one-shot HSE06 on r2SCAN+rVV10 orbitals and geometries run on substrate-free Hf0.5Zr0.5O2 film with a thickness of 8 cation layers, cut parallel to the (011) plane of the polar Pca21 crystal, polarization parallel to c, Hf and Zr on alternate planes, -3% in-plane biaxial strain, 1 × (OH⁻ added at the polarization's positive face, H⁺ added at its negative face) per 35 Å² cell (remark: not checked against measurements; the bare film is only metastable; it may have no barrier to the lower form; only metastable) finished: H2O adsorption energy per pair of charges placed on the faces, relative to the clean slab (negative if exothermic) = -4.059 eV
LDA on r2SCAN+rVV10 geometries run on isolated slab with 6 metal-atom layers built from bulk antipolar Pbca HfO2 in the (001) orientation, planes indexed using lattice constants 10.0, 5.2, 5.0 Å, after adsorption of 5 H2O on each face of the 52 Å² cell (remark: the same calculation in r2SCAN+rVV10 missed its lab check; the bare film is only metastable) finished: adsorption energy per H2O relative to the bare film (negative if favorable) = -1.726 eV
r2SCAN on r2SCAN+rVV10 geometries run on a free-standing (010) film of 6 cation layers cut from polar orthorhombic (Pca21) ZrO2, polar axis c, with 2 HCl taken up on each face per 27 Å² cell (remark: not checked against measurements; the bare film is only metastable) finished: adsorption energy per HCl relative to the bare film (negative if favorable) = -1.797 eV